## Cu$_2$MnTi$_3$Se$_8$ (R$\bar{3}$m, rhombohedral)
r²SCAN results
net spin moment: 0.35 μB per atom

## Ca$_7$Ta$_{16}$PoO$_{48}$ (Fmm2, orthorhombic)
HSEsol results
net spin moment: 0.00 μB per atom

## LaAl3SiC4 (C2/m)
revTPSS results
net spin moment: 0.00 μB per atom

## NaReN$_2$ (P6$_3$/mmc, hexagonal)
r²SCAN results
net spin moment: 0.00 μB per atom

## La5Si4 (P6/mmm)
r²SCAN results
net spin moment: 0.10 μB per atom

## MoIn16Al15Sb31Te (Cm)
r2SCAN+rVV10 results
net spin moment: 0.00 μB per atom

## PbBi$_2$O$_4$ (Pcc2, orthorhombic)
optB86b-vdW results
net spin moment: 0.00 μB per atom

## MnSn (P6/mmm, hexagonal)
r²SCAN results
net spin moment: 0.00 μB per atom

## LiMg$_4$InS$_6$ (C2/m, monoclinic)
HSE results
net spin moment: 0.00 μB per atom

## Mg3RuIr6ZnP6 (R-3m)
GGA-PBEsol results
net spin moment: 0.00 μB per atom

## FeTeO$_3$ (Pnma, orthorhombic)
r2SCAN+U results
net spin moment: 0.00 μB per atom

## BiRhSn$_6$Ge$_{16}$O$_{48}$ (P1, triclinic)
r2SCANh results
net spin moment: 0.00 μB per atom

## LiMg$_{11}$Zn$_4$Te$_{16}$ (I$\bar{4}$2m, tetragonal)
r²SCAN results
net spin moment: 0.00 μB per atom

## Al$_2$BiSb (P$\bar{4}$m2, tetragonal)
r²SCAN results
net spin moment: 0.00 μB per atom

## Ac6PdI10 (P-1)
r2SCAN+rVV10 results
net spin moment: 0.00 μB per atom

## Ca$_2$SF$_2$ (P$\bar{3}$m1, trigonal)
r²SCAN results
net spin moment: 0.00 μB per atom

## BaSrPtGaO$_2$ (P4/nmm, tetragonal)
r²SCAN results
net spin moment: 0.00 μB per atom

## Co3Rh2Pd4 (R-3m)
r²SCAN results
net spin moment: 1.03 μB per atom

## WMoTeSe$_3$ (Cm, monoclinic)
HSE results
net spin moment: 0.00 μB per atom

## SrAl$_2$Te$_2$S$_2$ (R$\bar{3}$m, rhombohedral)
r²SCAN results
net spin moment: 0.00 μB per atom

## Li$_4$MgZn$_2$S$_5$ (P$\bar{4}$m2, tetragonal)
r²SCAN results
net spin moment: 0.00 μB per atom

## Rb$_2$CdBr$_2$F$_2$ (I4/mmm, tetragonal)
r2SCAN+rVV10 results
net spin moment: 0.00 μB per atom

## RuRh (P$\bar{3}$m1, trigonal)
r²SCAN results
net spin moment: 0.00 μB per atom

## Heusler Ru$_2$MnGe
r²SCAN results
net spin moment: 0.00 μB per atom